First-principles data

With transition-state theory on rev-vdW-DF2//r2SCAN+rVV10 (no better than guessing on published processes), we obtain for the initial uptake of MoO2Br2 after the inhibitor acetylacetone (enol) (100 Pa; a layer with a one-molecule gap in each cell wherever it stays) on pristine Mo(110) compared with an amorphous Si₃N₄ surface carrying 4.3 NH₂ and 4.3 NH groups per nm² (precursor partial pressure 10 Pa) (remark: this method missed its lab check on sticking probabilities; first steps on ideal surfaces, not a film's selectivity; one patch of a glass that a learned potential made; the slab has a lower form; this approach missed its lab check on selectivity; uptake on Mo(110) may be too high) a log10 uptake rate on Mo(110) minus log10 uptake rate on Si₃N₄ at 250 °C of 0.0, a log10 uptake rate on Mo(110) minus log10 uptake rate on Si₃N₄ at 400 °C of 0.1 and a log10 uptake rate on Mo(110) minus log10 uptake rate on Si₃N₄ at 550 °C of 0.3.